With r2SCAN+rVV10, we obtain for La4SiPS2 [P2/m] a permittivity at 633 nm (ε1) of 4.5 and a permittivity at 633 nm (ε2) of 5.8.